Simulation summary

DFT (r2SCAN) predicts that lisitsynite (KSi2BO6) has a modulus of elasticity in shear of 52 GPa and an E-modulus of 122 GPa.

DFT (r2SCAN) predicts that the (01-12) face of intermetallic Li3In2 (R-3m) (remark: on (01−12), next to In and Li) has a ΔE‡_diss(H2*, r²SCAN) of 0.76 eV, an activation barrier E_a for dissociative adsorption of H2(g) calculated with the r2SCAN functional of 0.681 eV, an E_FS(H2 dissociation, adjacent fragments, r²SCAN) of -0.26 eV and a DFT-r2SCAN transition-state energy for bond cleavage in H2 of 0.68 eV.

r²SCAN+rVV10 gives MgHg2CdTe4 (magnesium mercury cadmium telluride) (I-4) a bulk modulus K of 42 GPa.

RPBE predicts that the (001) surface of Pd5Au7 (C2/m) has a CO adsorption energy (RPBE) of -1.21 eV, a COOH adsorption energy (RPBE) of -0.33 eV and a RPBE adsorption energy difference (CO minus COOH) of -0.88 eV.

DFT (r2SCAN) predicts that SrRh6B4 (P6/mmm) has an E_form of -0.47 eV atom⁻¹.

r²SCAN+U predicts that TiV2O4 (titanium vanadium oxide) (C2/m) has a D_calc of 4.79 g/cc, an energy relative to the most stable decomposition products of 65 meV atom⁻¹ and a density of states at the Fermi energy of 0.23 per eV per atom.

DFT (r2SCAN) predicts that the (103) face of intermetallic ZrMoMn (Imma) (remark: on (103), next to Mo and Zr) has a ΔE‡_diss(H2*, r²SCAN) of 0.02 eV and a DFT-r2SCAN transition-state energy for bond cleavage in H2 of -0.40 eV.

DFT (r2SCAN) gives the (11-1) face of TlCu7Ga8O16 (thallium copper gallium oxide) (P1) a specific surface energy of 0.77 J/m^2.

r²SCAN+rVV10 gives the (010) face of AlCuTeS (Cc) a specific surface energy of 0.55 J/m^2.

r²SCANh gives LiTlZnS2 (lithium thallium zinc sulfide) (I-4m2) a computed direct gap E_g^dir of 2.69 eV, a D_calc of 5.46 g/cc and an energy relative to the most stable decomposition products of 37 meV atom⁻¹.

r²SCAN+rVV10 gives LaCoSi (P4/nmm) an elongation of the crystal's equilibrium form of 1, a flatness of the minimum-surface-energy crystal shape of 2.57, a largest {hkl} Wulff area fraction of 52 %, an average surface energy of the equilibrium crystal shape of 0.99 J/m^2, a formation energy of a 5-nanometer particle of -0.462 eV atom⁻¹ and a Wulff shape sphericity Ψ of 0.80.

DFT (r2SCAN) gives Na2Ni2B12O21 (C2/c) an E_form of -2.43 eV atom⁻¹.

r²SCAN+rVV10 predicts that AgGaGe2Se6 (Cc) has a bulk modulus K of 29 GPa.

DFT (r2SCAN) predicts that the (111) face of intermetallic Nb3Tc (Fm-3m) has an electron work function of 3.65 eV.

DFT-PBEsol gives a dilute Sn solute in W24Mo7Sn (Fm-3m) (remark: with the Sn on W) a dopant solution energy of 1.20 eV, a dopant ΔH_sol at saturation of 1.24 eV, a change in supercell volume induced by a single dopant atom of 3.5 Å³ and a dopant–vacancy binding energy of 0.72 eV.

DFT (r2SCAN) gives double perovskite OsFeCa2O6 (P21/c) a bulk modulus K of 178 GPa.